Computed values

cubic Al-Sc compound Al3Sc (Pm-3m, #221), off-center Ni on the Sc site by r²SCAN (remark: not checked against measurements) → formation energy above that of the most favorable Ni site, at the Al-rich extreme where the formation energy of a native defect falls to zero 0.00 eV, formation energy above that of the most favorable Ni site, at the Sc-rich extreme where the formation energy of a native defect falls to zero 3.15 eV, formation energy above that of the most favorable Ni site, for chemical potentials at the middle of their allowed range 1.42 eV
tetragonal Ru-Al compound Ru2Al3 (I4/mmm, #139), Ni-on-Al substitution (Ni_{Al}), the 2a Al site by RPBE (remark: not checked against measurements) → formation energy above that of the most favorable Ni site, at the Ru-rich extreme where the formation energy of a native defect falls to zero 0.25 eV, formation energy above that of the most favorable Ni site, at the Al-rich extreme where the formation energy of a native defect falls to zero 2.86 eV, formation energy above that of the most favorable Ni site, for chemical potentials at the middle of their allowed range 1.12 eV